DFT results

Formula & System & Theory & Remark & ¹¹B isotropic HFCC [MHz] & Dipolar hyperfine coupling T of ¹¹B (A∥ = a$_{iso}$ + 2T) [MHz] \\
\hline
aluminium nitride & substitutional boron impurity at the aluminum site next to a substitutional boron impurity at the aluminum site (BAl–BAl), charge -1, spin 1/2, about C1 symmetry, nucleus: B with 4 N at 1.52 to 1.72 Å, part of the defect, 3.79 Å from the atom with the most spin & r2SCAN on HSE06 geometries & this charge is never the stable one; in a test radical the isotropic part was over 25% off the all-electron value & -0.21 & 0.26 \\
cubic boron nitride & boron-site vacancy next to a substitutional sulfur impurity at the nitrogen site (VB–SN), charge +1, spin 1/2, about Cs symmetry, nucleus: B with 3 N at 1.53 to 1.55 Å and 1 S at 1.89 Å, 3.08 Å from the atom with the most spin & r2SCAN on HSE06 geometries & may be spin-contaminated; in a test radical the isotropic part was over 25% off the all-electron value & -25.6 & -4.84 \\